Ca₃STe₂(112̄0) surface in P3̄m1, trigonal, 8.6 Å slab by HSE06 -> calculated lowest direct band-gap energy E_dir 2.730 eV
KHO in P2₁/c, monoclinic by HSE06 -> calculated lowest direct band-gap energy E_dir 5.451 eV